Within r2SCAN meta-GGA, LuPO$_{4}$ [#63] is found to have an electronic contribution to the dielectric constant of 3.16, a min ω$_{opt}$(Γ) of 58 1/cm and a highest optical phonon frequency for q → 0 including the nonanalytic term of 1192 1/cm. Within r2SCAN meta-GGA, Ga$_{2}$Nb$_{4}$O$_{13}$ [#12] is found to have an electronic contribution to the dielectric constant of 4.48, a frequency of the lowest-lying optical mode of 51 1/cm, a highest optical phonon frequency for q → 0 including the nonanalytic term of 1001 1/cm, a maximum refractive index n over all polarization directions of 2.15 and a largest principal value of Z*(Nb) of 7.28 e. BAsO$_{3}$ [#33] was studied in r2SCAN meta-GGA, where its electronic contribution to the dielectric constant equals 2.66, its min ω$_{opt}$(Γ) equals 39 1/cm and its highest optical phonon frequency for q → 0 including the nonanalytic term equals 1462 1/cm. Within HSE06, on the structure from r²SCAN+U, Ca3Fe7Si6O24 [C2] is found to have an electronic contribution to the dielectric constant of 3.68. Na$_{2}$CdSnS$_{4}$ [#31] was studied in r2SCAN meta-GGA, where its electronic contribution to the dielectric constant equals 4.06. Within r2SCAN meta-GGA, pyrochlore Y2Hf2O7 [Fd-3m] is found to have an electronic contribution to the dielectric constant of 4.20, a min ω$_{opt}$(Γ) of 48 1/cm, a highest optical phonon frequency for q → 0 including the nonanalytic term of 800 1/cm and a mean polar phonon frequency of 133 1/cm. LuCdF$_{5}$ [#9] was studied in PBE0, where its electronic contribution to the dielectric constant equals 2.42, its min ω$_{opt}$(Γ) equals 68 1/cm and its highest optical phonon frequency for q → 0 including the nonanalytic term equals 544 1/cm. Within r²SCAN0, La$_{2}$Si$_{3}$O$_{9}$ [#176] is found to have an electronic contribution to the dielectric constant of 2.76, a min ω$_{opt}$(Γ) of 72 1/cm and a highest optical phonon frequency for q → 0 including the nonanalytic term of 1125 1/cm. Within r2SCAN meta-GGA, chalcopyrite BeSiP$_{2}$ is found to have an electronic contribution to the dielectric constant of 8.68, a min ω$_{opt}$(Γ) of 198 1/cm, a highest optical phonon frequency for q → 0 including the nonanalytic term of 617 1/cm and a mean polar phonon frequency of 469 1/cm. Within HSE06+D3, Sb$_{8}$Se$_{3}$S$_{9}$ [#2] is found to have an electronic contribution to the dielectric constant of 12.84, a min ω$_{opt}$(Γ) of 27 1/cm, a highest optical phonon frequency for q → 0 including the nonanalytic term of 347 1/cm and an in-plane optical anisotropy Δn of 0.157. FeAl2O4 [I41/amd] was studied in HSE06, on the structure from r²SCAN+U, where its electronic contribution to the dielectric constant equals 3.34. Within r2SCAN meta-GGA, CaGeN$_{2}$ [#33] is found to have an electronic contribution to the dielectric constant of 5.06, a min ω$_{opt}$(Γ) of 115 1/cm and a highest optical phonon frequency for q → 0 including the nonanalytic term of 824 1/cm.